r2SCAN meta-GGA predicts that a Si dangling bond (backed by three O) near the interface of SiO2 on Si0.5Ge0.5(001) strained to Si (3.2 Å into the amorphous SiO2 from interface 2) (remark: one site in one model; shallow levels aren't counted) has a stable charge from the valence band maximum to the conduction band minimum of Si₀.₅Ge₀.₅ of 0.00 e.